Zn5MgSr in #119, on the lattice of SrMgAu5 by r2SCAN meta-GGA => N(E) within ~0.2 eV of EF 0.316 states/eV per atom
Cu3S2 in #155 by r2SCAN meta-GGA (remark: doubtful: the average over energy may be far from the value at the Fermi level itself, and can even change the other way) => N(E) within ~0.2 eV of EF 1.005 states/eV per atom
TiCoIrAl in Pmmm, on the lattice of TiCoNiAl by DFT-LDA => N(E) within ~0.2 eV of EF 0.770 states/eV per atom, mean Fermi speed 3.049 10⁵ m/s, largest atomic spin magnetic moment 0.000 μ_B
ZnCo2V in #123 by SCAN => N(E) within ~0.2 eV of EF 1.030 states/eV per atom, mean Fermi speed 1.891 10⁵ m/s
GaScSb2Te6 in #160 by rSCAN (remark: doubtful) => N(E) within ~0.2 eV of EF 0.247 states/eV per atom
Pd4Zn2CdSn in P4/mmm by DFT-LDA => N(E) within ~0.2 eV of EF 0.394 states/eV per atom
ZnBa3O in #221 by LDA (VWN) => N(E) within ~0.2 eV of EF 1.060 states/eV per atom
Ru2NbV3 in #123 by r2SCAN+SOC => N(E) within ~0.2 eV of EF 1.056 states/eV per atom